Q: What does r²SCAN give for LiPd₄O₅ in Pmmm (remark: the magnetic order is undecided)?
A: The total magnetic moment per atom is 0.03 μB/atom.

Task: estimate the r²SCAN result for AgZnScTe3 in R3m.
Answer: volume 29.1 Å³ per atom

Measurements on AlAs (F-43m) find a thermal conductivity of 0.9 W/(cm K) (300 K, lattice part).
Task: estimate the HSE06 result for wurtzite aluminum arsenide (temperature: 300).
Answer: highest principal lattice thermal conductivity at 300 K from the Peierls–Boltzmann equation with the HSE06 hybrid functional 81.20 W m⁻¹ K⁻¹, mean phonon thermal conductivity κ_ph at 300 K for isotopically pure material (Boltzmann transport, HSE06) 80.66 W m⁻¹ K⁻¹, proportion of heat-carrying phonon scattering due to 4-phonon interactions at 300 K (Peierls-Boltzmann equation, HSE06 hybrid functional) 18.6 %, Λ_50 at 300 K (phonon BTE, HSE06) 317.1 nm, κ_lat (a axis, 300 K, HSE06 BTE) 81.20 W m⁻¹ K⁻¹ and κ_lat along the b axis at 300 K from the phonon Boltzmann equation in HSE06 81.20 W m⁻¹ K⁻¹

Task: estimate the r2SCAN+rVV10 result for Bi(IO3)(SeO3) in P21/c.
Answer: formation enthalpy -0.86 eV per atom

Task: estimate the r²SCAN result for Sc₂MgB₆ in P6/mmm (spin-orbit: if heavy).
Answer: ρ(300 K) for 8 nm × 8 nm wire (r2SCAN, SOC-corrected where applicable) 16.0 μΩ-cm

Q: What does r²SCAN give for the (010) surface of Cu2SiTe3 in Pnma?
A: The ionization potential (IP) is 4.68 eV.

Q: What does r2SCAN+U give for NiB₄O₇ in F4̄3m?
A: The volume is 8.1 Å³ per atom.

Task: estimate the Boltzmann equation in the hybrid HSE06 result for MgMnS₂ in P4̄m2 (temperature: 300).
Answer: mode-averaged relative phonon linewidth ⟨Γ/ω⟩ (HSE06 + BTE, 300 K) 0.93 % and proportion of lattice thermal conductivity due to interband phonon tunnelling at 300 K (Boltzmann transport, HSE06) 0.46 %